RPBE//rev-vdW-DF2 run on *CCHCH2O → *CH2CHC + *O over Pt(111) (remark: not checked against measurements) finished: reaction energy (each species adsorbed separately) = 0.06 eV
rev-vdW-DF2 run on elementary step CHOH* → CH* + OH* on HfN(100) with mixed Hf/N termination (remark: not checked against measurements) finished: reaction energy (each species adsorbed separately) = -1.52 eV
RPBE//rev-vdW-DF2 run on *CH3CH2CH2 → *CH3CHCH2 + *H over Ir(100) (remark: not checked against measurements) finished: reaction energy (each species adsorbed separately) = -0.39 eV
r2SCAN+rVV10 run on otherwise H-terminated diamond (110) surface, reaction SiH2(g) → SiH2* (addition to dangling bonds; the Si atom bridges the two sites) at two bonded surface atoms (bare C and bare C), 1.07 nm² cell (remark: not checked against measurements; a structure isn't fully relaxed) finished: reaction energy (from the separated reactants to the product) = -3.27 eV
r2SCAN+rVV10 run on H-terminated Si0.5Ge0.5(100)-(2×1) with one H per dimer atom, etch step (*Si)Ge(OH)3 + H2O(g) + H2O(g) → *SiH + Ge(OH)4(g) + H2O(g) (H2O breaking the last Ge-Si back bond, with a second H2O as the proton's relay; once the site has reacted with 2 H2O), at the Ge that starts bonded to O at 1.78, O at 1.79, O at 1.80 and Si at 2.39 Å, whose 2.39 Å bond breaks, 1.22 nm² cell (remark: not checked against measurements; may include the relief of strain in an etched pit; one random arrangement of the alloy) finished: reaction energy (from the separated reactants to the separated products) = 0.14 eV, reaction energy (from the separated reactants to the adsorbed products, before desorption) = -0.82 eV, desorption energy of both gaseous products = 0.96 eV
optB88-vdW//rev-vdW-DF2 run on decomposition of SiH2I2* to SiHI2* + H* over Co/Si-terminated CoSi(100) in the presence of preadsorbed atomic chlorine (8.5 atoms/nm²), 1.17 nm² cell (remark: not checked against measurements; the surface itself rearranges; it may split as it lands; the layer rearranges into a higher form than its reference, and a lower one may exist) finished: reaction energy (each species adsorbed separately) = 1.63 eV
ωB97M-V//r2SCAN+rVV10 run on clean AlSb(110), reaction Ga(CH3)3(g) → Ga(CH3)2* + CH3* (dissociative adsorption; Ga(CH3)2 goes to the Sb atom and CH3 to the Al atom) at two bonded surface atoms (bare Al and bare Sb), 1.61 nm² cell (remark: not checked against measurements) finished: reaction energy (from the separated reactants to the product) = -1.66 eV
r2SCAN on r2SCAN+rVV10 geometries run on amorphous Al3O3N, reaction Al-N + HCl → Al-Cl + H-N of one molecule with one Al-N bond, lowest found in a search over such bonds (remark: the same calculation in r2SCAN+rVV10 missed its lab check on reaction energies; a learned potential made the glass; the search is unsure in glasses with a metal; includes a lasting rearrangement of the glass) finished: reaction energy (from the free gas and the empty glass, negative if favourable) = 0.23 eV
r2SCAN+rVV10 run on hydrogenated amorphous silicon, with 10% H (modelled as H12Si108), reaction Si-H + NH3 → Si-NH2 + H2 of one molecule with one Si-H bond, lowest found in a search over such bonds (remark: this method missed its lab check on reaction energies; a learned potential made the glass; some cells of the glass have a lower form) finished: reaction energy (from the free gas and the empty glass, with the by-product removed to the gas, negative if favourable) = -0.52 eV
optB88-vdW//rev-vdW-DF2 run on reaction TaCp2(NH)* + H* → TaCp(NH)* + CpH* on N-terminated ε-TaN(10-11) (remark: this method puts whole depositions too far uphill) finished: reaction energy (each species adsorbed separately) = -0.02 eV
r2SCAN+rVV10 run on H-terminated 4H-SiC(0001) (one H per surface Si atom), etch step (*C)3Si• + FNO(g) → (*C)3SiF + NO(g) (the dangling bond taking F from FNO), 0.98 nm² cell (remark: not checked against measurements; on the hexagonally stacked one of this polytype's two terraces) finished: reaction energy (from the separated reactants to the separated products) = -3.71 eV, desorption energy of the gaseous product = 0.10 eV
r2SCAN+rVV10//rev-vdW-DF2 run on elementary step SiHOC(CH3)(CHC(CH3)(O))(ads) → acac(ads) + SiH(ads) on the Rh(100) surface, acac: acetylacetonate (remark: not checked against measurements) finished: reaction energy (each species adsorbed separately) = -0.37 eV